When YScO3 (amorphous) is measured, the band gap is 6.0 eV (film). Within DD-PBE0, YScO3 in Pnma (+0.5% uniaxial strain along [100]) is found to have a calculated band gap E_g of 6.6 eV. CTe2 in Pnma was studied in r2SCAN+rVV10 (remark: doubtful), where its m_e* equals 0.92 m₀. ScAl2BP4 in Imm2 (on the lattice of GaAl2BP4) was studied in N12, where its electronic density of states near the Fermi level (within about 0.2 eV) equals 0.294 states/eV per atom. Within LDA, LaYScAlO6 in R3 is found to have an average volume per atom of 12 Å3/atom.